Calculated properties

In2RaPo4 (space group I422, No. 97) was studied in r2SCAN+rVV10, where its theoretical band gap equals 0.58 eV. C17H11N5O2 (space group P-1, No. 2) was studied in HSE06 hybrid DFT, where its theoretical band gap equals 2.24 eV. Within r2SCAN meta-GGA, CrV2Si (space group P42/mmc, No. 131) is found to have a theoretical band gap of 0.00 eV. Li2Pb3Se4 (space group C2/m) was studied in HSE06 hybrid DFT, where its theoretical band gap equals 1.51 eV.